First-principles data

Crystal, Space group, Method, Volume per atom [Å^3/atom]
orthorhombic intermetallic Ca6Ag5Al, Immm, r2SCAN, 25.2
La4Au, I4/m, r2SCAN, 34.0